r2SCAN+rVV10 gives amorphous (Ti$_{0.88}$Hf$_{0.12}$)O$_{2}$ (remark: a learned potential made the glass) a Cahill-Pohl minimum thermal conductivity at 300 K of 1.2 W/(m K), a Cahill-Pohl minimum thermal conductivity at high temperature of 1.4 W/(m K), a longitudinal speed of sound of 6.18 km/s and a transverse speed of sound of 3.27 km/s. r2SCAN+rVV10 gives amorphous (Hf$_{0.62}$Ti$_{0.38}$)O$_{2}$ (remark: a learned potential made the glass) a Cahill-Pohl minimum thermal conductivity at 300 K of 1.0 W/(m K), a Cahill-Pohl minimum thermal conductivity at high temperature of 1.1 W/(m K), a longitudinal speed of sound of 5.21 km/s and a transverse speed of sound of 2.73 km/s. r2SCAN+rVV10 predicts that amorphous Si70N13O9H8 at 2.172 g/cm³ (remark: a learned potential made the glass) has a Cahill-Pohl minimum thermal conductivity at 300 K of 1.1 W/(m K), a Cahill-Pohl minimum thermal conductivity at high temperature of 1.3 W/(m K), a longitudinal speed of sound of 7.01 km/s and a transverse speed of sound of 4.24 km/s. r2SCAN+rVV10 gives amorphous germanium-selenium-sulfur (19 at.% Ge, 72 at.% Se and 9 at.% S) (remark: a learned potential made the glass; its conductivities tend to be high) a Cahill-Pohl minimum thermal conductivity at 300 K of 0.24 W/(m K), a Cahill-Pohl minimum thermal conductivity at high temperature of 0.24 W/(m K), a longitudinal speed of sound of 2.04 km/s and a transverse speed of sound of 1.09 km/s. r2SCAN+rVV10 gives amorphous Ta-Bi-Te-O (cation ratio Ta:Bi:Te = 36:14:50) (remark: a learned potential made the glass) a Cahill-Pohl minimum thermal conductivity at 300 K of 0.62 W/(m K), a Cahill-Pohl minimum thermal conductivity at high temperature of 0.66 W/(m K), a longitudinal speed of sound of 3.36 km/s and a transverse speed of sound of 1.91 km/s. r2SCAN+rVV10 gives amorphous Nb-Hf-O (cation ratio Nb:Hf = 55:45) (remark: a learned potential made the glass) a Cahill-Pohl minimum thermal conductivity at 300 K of 0.84 W/(m K), a Cahill-Pohl minimum thermal conductivity at high temperature of 0.91 W/(m K), a longitudinal speed of sound of 4.49 km/s and a transverse speed of sound of 2.44 km/s. r2SCAN+rVV10 gives amorphous Hf-Al-Zr-Ti-O (cation ratio Hf:Al:Zr:Ti = 59:18:18:5) (remark: a learned potential made the glass) a Cahill-Pohl minimum thermal conductivity at 300 K of 1.0 W/(m K), a Cahill-Pohl minimum thermal conductivity at high temperature of 1.2 W/(m K), a longitudinal speed of sound of 5.30 km/s and a transverse speed of sound of 2.79 km/s. r2SCAN+rVV10 gives amorphous Si37Ti32Nb31 oxide (remark: a learned potential made the glass) a Cahill-Pohl minimum thermal conductivity at 300 K of 0.92 W/(m K), a Cahill-Pohl minimum thermal conductivity at high temperature of 1.0 W/(m K), a longitudinal speed of sound of 4.88 km/s and a transverse speed of sound of 2.81 km/s.